r2SCAN ΔSCF on r2SCAN+rVV10 geometries predicts that a C atom (in C8H21HfN2O; bonded to 3 H and C; one of 4 alike) of the adsorbed product of the step O-Hf(NEt2)3* + H2O → O-Hf(NEt2)2(OH)* + HNEt2 (earlier: Hf(NEt2)4 binds at O-H and loses NEt2 as HNEt2) on α-cristobalite SiO2(101) with 4.9 single silanols per nm² (coverage 0.61 per nm²) (remark: not checked against measurements; the product may have lower forms) has a core-level C 1s binding-energy shift (relative to C bonded to 3 H and C in gaseous Hf(NEt2)4) of -0.03 eV, an initial-state part of the C 1s shift (relative to C bonded to 3 H and C in gaseous Hf(NEt2)4) of 0.29 eV and a final-state (screening) part of the C 1s shift (relative to C bonded to 3 H and C in gaseous Hf(NEt2)4) of -0.32 eV. r2SCAN meta-GGA predicts that an O atom (bonded to 1 In and 2 Ga; to 1 In, 2 Ga and 1 Zn without the defect; 2.83 Å from the defect) at an O vacancy (charge +2; the missing O was bonded to 1 In, 1 Ga and 2 Zn; nearest metals Zn at 2.2 Å, Zn at 2.4 Å, In at 2.4 Å, Ga at 3.0 Å and In at 3.6 Å) in amorphous-phase InGaZnO$_4$ (remark: not checked against measurements; a learned potential made the glass; includes a lasting rearrangement of the glass; without the cell's charged background, about 0.2 eV higher per unit of positive charge; with the core hole its sign may differ) has an O 1s XPS binding energy shift (initial-state approximation) referenced to the mean of all O sites in the defect-free film of 0.35 eV and a defect-induced initial-state shift in the O 1s binding energy of the same atom of -0.05 eV. BEEF-vdW on rescaled rev-vdW-DF2 geometries gives Si_W in W(110) (site depth 2.2 Å) (remark: the same calculation in rev-vdW-DF2 missed its lab check on pure metals) a reaction energy ΔE for host + Si(s) → Si-substituted host + W(s) of 0.66 eV and a segregation energy ΔE$_{seg}$ referenced to a like site 4.4 Å beneath the surface (negative values favour this site) of 0.13 eV. HSE06 on r2SCAN geometries predicts that an O atom (bonded to 1 In, 1 Ga and 1 Zn; 2.78 Å from the defect) at interstitial H (charge -1; as H on metal; nearest metals Ga at 1.6 Å, Ga at 2.4 Å, Zn at 2.5 Å, Zn at 3.0 Å and In at 3.5 Å) in a-In–Ga–Zn–O with cation ratio In:Ga:Zn = 2:2:1 (remark: such values missed their lab check; a learned potential made the glass; usually not the lowest form at this charge; includes a lasting rearrangement of the glass) has a ¹⁷O quadrupolar coupling constant C_Q of 4.09 MHz. harmonic transition-state theory on RPBE//rev-vdW-DF2 predicts that the reaction Ru(C2H5)Cp(CO)2* → Ru(C2H4)Cp(CO)2* + H* on Ru(0001) precovered with 1.9 (Cp) per nm² (lateral cell area: 1.59 nm²) (remark: may be too fast, as any rise to the separated fragments isn't counted; the reactant is unbound in this method, so this means little) has a log10 k$_{fwd}$ (s⁻¹) at 200 °C of 2.3, a log10 k$_{fwd}$ (s⁻¹) at 300 °C of 4.1 and a log10 k$_{fwd}$ (s⁻¹) at 400 °C of 5.5. ωB97M-V//ωB97X-D3(BJ) predicts that gaseous TaFCl (name: chlorofluorotantalum) (remark: a ground state's spin is unsure) has a ground-state multiplicity of 4. HSE06 on r2SCAN geometries gives an O atom (bonded to 3 In; 2.94 Å from the defect) at an O vacancy holding one H (charge +1; as H on metal; the missing O was bonded to 1 In and 3 Zn; nearest metals Zn at 2.0 Å, Zn at 2.1 Å, Zn at 2.4 Å, In at 2.5 Å and In at 3.0 Å) in a-In–Ga–Zn–O with cation ratio In:Ga:Zn = 3:1:1 (remark: such values missed their lab check; a learned potential made the glass) a ¹⁷O quadrupolar coupling constant C_Q of 5.30 MHz. RPBE//rev-vdW-DF2 predicts that the reaction Cu(Me-amd)* + O* → Cu* + CH3NC(CH3)(O)NCH3* on Cu(111) (Me-amd: N,N'-dimethylacetamidinate) (remark: this method puts whole depositions too far uphill) has a reaction energy at infinite separation of the adsorbed species of 1.37 eV. PBE0-D3(BJ) gives the gas-phase reaction ZnHI → ZnI + H a DH_298 (bond dissociation enthalpy) of 304.9 kJ mol⁻¹ and a reaction entropy change at 298 K, 1 bar of 115 J/(mol K). PBEsol ΔSCF on r2SCAN+rVV10 geometries predicts that a C atom (bonded to 3 F and C; C-F 1.34 to 1.35 Å, C-C 1.52 Å) of intact adsorbed hexafluoroacetylacetone (enol) on bare C54-TiSi2(001) (coverage 0.64 per nm²) (remark: not checked against measurements; the thin slab distorts; the surface is metastable, as it has a lower form) has a core-level C 1s binding-energy shift (relative to C bonded to 3 F and C in gaseous Hhfac, 1.32, 1.34, 1.35 and 1.54 Å from its heavy neighbours, after adding the adsorbate-free surface's work function) of -2.57 eV. optB88-vdW//rev-vdW-DF2 gives the elementary step P2* → 2P* on the Ir(111) surface (remark: the same calculation in rev-vdW-DF2 missed its lab check) an activation barrier relative to the adsorbed reactant of 0.05 eV. LDA on r2SCAN+rVV10 geometries predicts that a shorted capacitor of polar (Pca21) ZrO2 (001) between V(110) electrodes (8 cation planes thick, bcc V strained to fit the film, abrupt single-domain model, polarization counted from cubic fluorite) (remark: not checked against measurements; a band edge is near the Fermi level in r2SCAN+rVV10, so carriers may spill into the film) has an out-of-plane electric field E$_{film}$ (negative if opposed to the polarization P) of -2.6 MV/cm. ωB97X-D3(BJ) predicts that gaseous MoO2Cl2 (name: dichlorodioxomolybdenum) has a zero point energy (ZPE) of 0.263 eV, a lowest harmonic vibrational frequency of 121 cm⁻¹ and a highest harmonic frequency ω$_{max}$ of 1113 cm⁻¹. BEEF-vdW + harmonic transition-state theory on rescaled rev-vdW-DF2 geometries and vibrations predicts that inward diffusion of N at the Al/Ir-terminated IrAl(110) surface (2.0 N atoms/nm², from its most stable site on the surface to that up to 2.15 Å deep) (remark: not checked against measurements) has a log₁₀(k/s⁻¹) at 200 °C of -11.1, a log₁₀(k/s⁻¹) at 300 °C of -6.9 and a log₁₀(k/s⁻¹) at 400 °C of -4.0. ωB97X-D3(BJ) gives gaseous MoH(CH3)(CO)5 an electric dipole moment of 0.29 D. ωB97M-V/SMD//B3LYP-D4 gives the third transition state in the aqueous cleavage of the Si-O bond of Si(CH2NH2)(OH)2-OSiH3 (a cluster model of a low-k film or a silane's monolayer) by water (helped by H3PO4) (3 further explicit waters, etchant at 1 mol/L, associative path; at this point: Si-O breaks and H transfer) a Wiberg bond order (WBO) of the silicon–oxygen bond to the leaving group of 0.43, an IAO atomic charge at the Si centre of 1.76 e and an IAO partial charge of the leaving oxygen atom of -0.92 e.